Computed values

Crystal & Symmetry & Case & Theory & Remark & Result \\
\hline
Rb4IrO4 & C2/m, monoclinic & - & SCAN+rVV10 & doubtful: it includes the strain energy of another functional's geometry & formation energy -1.39 eV/atom \\
LuCuO2 & P6_3/mmc, hexagonal & -1.5% biaxial strain in the (10-10) plane & r²SCAN & - & lowest optical phonon at the zone centre (negative if imaginary) 21.86 cm⁻¹; mean electronic relative permittivity 4.850; long-wavelength refractive index (mean over directions) 2.202 \\
TiMoGe & Pmmn, orthorhombic & - & BEEF-vdW & doubtful: it includes the strain energy of another functional's geometry & formation energy -0.38 eV/atom \\
Ba2ScO3F & P4/nmm, tetragonal & -1.6% uniaxial strain along [001] & HSEsol & - & volume 16.1 Å³/atom \\
ordered In0.5Ga1.5PBi & Pm, monoclinic & - & PBEsol & - & volume 26.4 Å³/atom \\
AgGa2Al5 & Fmmm, orthorhombic & - & r²SCAN & - & density of states within about 0.2 eV of the Fermi level 0.303 states/eV per atom \\
ordered Ga0.75Al0.25P0.25As0.75 & P3m1, trigonal & +2% biaxial strain in the (0001) plane & mBEEF & - & calculated band gap 0.95 eV \\
CoNi4 & Immm, orthorhombic & - & r²SCAN & - & formation energy -0.01 eV/atom \\
ordered Cd0.5Zn0.5S0.75Se0.25 & Cmm2, orthorhombic & +2.4% uniaxial strain along [010] & LDA & - & energy relative to the unstrained cell 2.706 meV/atom; uniaxial stress, positive in tension 1.618 GPa \\
Cu8PdPt & P4/m, tetragonal & on the lattice of Ir8PdPt & r2SCAN+SOC & - & density of states within about 0.2 eV of the Fermi level 0.403 states/eV per atom \\
NiCo2In3 & P4/mmm, tetragonal & - & PBEsol & - & density of states within about 0.2 eV of the Fermi level 0.545 states/eV per atom; spin polarisation near the Fermi level 5.67 %; shear modulus (Hill average) 57.58 GPa; Young's modulus (Hill average) 152.5 GPa; elastic constant C11 185.4 GPa; elastic constant C12 125.5 GPa \\
HfPtAg2 & I4/mmm & on the lattice of HfPtPd2 & SOGGA & - & density of states within about 0.2 eV of the Fermi level 0.437 states/eV per atom; mean Fermi velocity 4.623 10⁵ m/s \\
TaRu5 & Cmmm, orthorhombic & - & rev-vdW-DF2 & - & density of states within about 0.2 eV of the Fermi level 1.014 states/eV per atom \\
ordered GaP0.25As0.25Sb0.5 & Amm2, orthorhombic & - & r²SCAN & - & hole mass (harmonic mean over directions) 0.086 m_e \\
Cs2ZrCl4Br2 & C2/m, monoclinic & - & vdW-DF2 & - & lowest optical phonon at the zone centre (negative if imaginary) 36.34 cm⁻¹ \\
Li2TlAsSe4 & I-42m, tetragonal & - & LC-ωPBE & - & calculated smallest direct gap 6.255 eV \\